1. glassy InGaZnO4, O atom (bonded to 2 Ga and 1 Zn; 2.80 Å from the defect) at an O vacancy holding one H (charge -1; as H on metal; the missing O was bonded to 1 Ga and 2 Zn; nearest metals Ga at 1.8 Å, Zn at 2.1 Å, In at 2.5 Å, Zn at 3.0 Å and Zn at 3.4 Å): r2SCAN (remark: not checked against measurements; a learned potential made the glass; metals trap two of the electrons, and in HSE06 such forms are almost never as stable as charge +1; includes a lasting rearrangement of the glass; without the cell's charged background, about 0.2 eV higher per unit of positive charge; with the core hole its sign may differ) O 1s binding energy shift in the initial-state approximation, relative to the O mean in the pristine film -0.13 eV, initial-state O 1s core-level shift (CLS) from the same atom's binding energy in the pristine structure -0.50 eV